Crystal, Space group, Method, Formation energy [eV atom⁻¹]
Y2MoO5(O2), P2/c, r²SCAN+rVV10, -2.8